Calculations on a surface Ir atom (bonded to 9 Ir, and to Hf of the adsorbate; level with the adsorbate-free surface's top heavy atom) beside intact adsorbed HfCl4 on uncovered (111) face of iridium (coverage 0.98 per nm²) with RPBE ΔSCF on r²SCAN+rVV10 geometries (remark: its lab check passed, but had no case like this) yield an Ir 4f7/2 core-level binding energy (CLBE, Fermi-level reference, aligned to one measured peak) of 60.41 eV and an Ir 4f7/2 BE shift from the substrate signal of -0.40 eV.